Computed values

Measurements on InS (Pnnm) find a formation enthalpy of -140.6 kJ/mol (298 K). Within r2SCAN+rVV10, InS (No. 194) is found to have a formation energy per atom of -0.69 eV per atom.
Within r2SCAN meta-GGA, CuZnSc2GaO6 (No. 12) is found to have a net magnetization of 0.00 μB per atom.